LDA gives PbCdSn2S4 (space group No. 12) (under biaxial strain of -0.75% in the (100) plane) (remark: doubtful: the gap is so narrow that the bands may be inverted) a mean electron mass of 0.23 m_e.

PBE gives Ba2ZrSnO6 (space group No. 123) a mean electron mass of 0.30 m_e.

GLLB-SC gives Sn4S5Se3 (space group R3m) a mean electron mass of 0.35 m_e.

PBE predicts that In2GaAl3N6 (space group No. 157) (ε_[0001] = +1.2%, uniaxial) has a mean electron mass of 0.17 m_e.

rev-vdW-DF2 gives GeSnBr2I2 (space group R3m) a mean electron mass of 0.36 m_e.

PBEsol gives Li5F3Cl2 (space group No. 166) (under 3 GPa pressure) a mean electron mass of 0.74 m_e.

r2SCAN gives Sr2HfSnO6 (space group No. 225) (keeping the Sr2HfGeO6 lattice) a mean electron mass of 0.56 m_e.

PBE gives Sr2HfPbO6 (space group No. 87) a mean electron mass of 0.42 m_e.

PBEsol predicts that ScGaAs2O8 (space group No. 81) has a mean electron mass of 0.79 m_e.

GLLB-SC gives TiZrO4 (space group No. 4) (remark: doubtful) a mean electron mass of 3.52 m_e.

GFN1-xTB (tight binding) predicts that AlB3N4 (space group No. 156) (under biaxial strain of +1% in the (11-20) plane) has a mean electron mass of 1.88 m_e.

LDA gives cubic SrSnO3 (space group Pm-3m) a mean electron mass of 0.19 m_e.

PBE predicts that K2TaNbO6 (space group No. 160) (biaxially strained by +2.25% in the (0001) plane, cell otherwise fixed) has a mean electron mass of 1.23 m_e.

LDA predicts that BN (space group No. 42) (ε_[100] = -2.4%, uniaxial) has a mean electron mass of 0.45 m_e.

r2SCAN gives Pb2SnGeS6 (space group No. 38) a mean electron mass of 0.23 m_e.

PBE+D3 predicts that Al3P2As (space group No. 156) has a mean electron mass of 0.33 m_e.

PBEsol predicts that K3SbS4 (space group No. 217) has a mean electron mass of 0.51 m_e.

PBE predicts that Pb2HfZrO6 (space group No. 107) has a mean electron mass of 0.32 m_e.

LAK predicts that K2SnGeCl6 (space group Pm) (+1.5% biaxial strain in the (100) plane) has a mean electron mass of 2.60 m_e.

PBEsol predicts that HfSiC2 (space group No. 186) has a mean electron mass of 0.50 m_e.

GLLB-SC predicts that Zn4S3Se (space group No. 156) has a mean electron mass of 0.19 m_e.

PBEsol gives In2GaAlO6 (space group No. 8) (ε_[010] = -1%, uniaxial) a mean electron mass of 0.22 m_e.

PBEsol gives SnGe2O6 (space group C2) a mean electron mass of 0.38 m_e.

LDA gives ferroelectric LiNbO3 (space group R3c) (-2% uniaxial strain along [1-100]) (remark: doubtful) a mean electron mass of 1.30 m_e.